a-Hf25.9Al4.4Zr3.7O65.9
functional: r²SCAN
remark: a learned potential made the glass
DC dielectric constant: 18.760

amorphous Al58Si25P17 oxide
functional: r²SCAN
remark: a learned potential made the glass
DC dielectric constant: 5.840